Calculations on an ordered monolayer of the carboxylic acid C7H6O2 (R-COOH → RCOO* + H*, R = phenyl, H* on a surface anion) on clean wurtzite ZnO(10-10) slab with rev-vdW-DF2 (remark: this kind of calculation missed its lab check) yield an optimal packing density among 2.39, 2.98 and 3.98 (lowest energy per molecule) of 2.98 molecules/nm².
With r²SCAN+rVV10 on rev-vdW-DF2 geometries, we obtain for an ordered monolayer of the thiol C4H10S (R-SH → RS* + ½ H2, R = butyl) on bare θ-TaN(0001), ending in Ta (remark: this kind of calculation missed its lab check) an optimal packing density among 3.84, 4.48 and 5.38 (lowest energy per molecule) of 4.48 molecules/nm².